LaCoGa₃ [#107]
functional: PET-OMat-S (machine-learned potential)
bulk modulus: 76 GPa

Sn3Ge2Si3 [P3m1]
functional: OFR2
volume: 26 Å³ per atom

FrK₃F₄ [#65]
functional: HISS+SOC
lowest optical phonon at the zone centre (negative if imaginary): 54.55 cm⁻¹

ordered Cd₀.₅Hg₀.₂₅Zn₀.₂₅S [#25]
functional: GGA-PBEsol
volume: 23 Å³ per atom

ordered Mg₀.₅Zn₀.₅BeSe₁.₅S₀.₅ [#8]
functional: r²SCAN
mean electronic relative permittivity: 5.286
long-wavelength refractive index (mean over directions): 2.299

BaAu₂P₄ [#70], +2% biaxial strain in (010), no Poisson relaxation
functional: HISS
calculated smallest direct gap: 1.271 eV
energy relative to the unstrained cell: 5.951 meV/atom
mean in-plane stress, positive in tension: 1.941 GPa

HfCuIn [#186]
functional: GGA-PBEsol
bulk modulus: 118 GPa

LaAu₂ZnGe [#119]
functional: PBEsol+D3
volume: 20 Å³ per atom

MgTlBiCl₆ [#149], biaxially strained by +2.4% in the (112̄0) plane
functional: GGA-PBEsol
energy relative to the unstrained cell: 2.249 meV/atom
mean in-plane stress, positive in tension: 0.499 GPa

MgSe [#136]
functional: GGA-PBEsol
volume: 27 Å³ per atom

Ta₃Ti₂CN₄ [#156]
functional: GGA-PBEsol
lowest optical phonon at the zone centre (negative if imaginary): 64.51 cm⁻¹

ordered CaHg₀.₅Zn₀.₅S₂ [#160]
functional: vdW-DF2
electron effective mass: 0.19 electron masses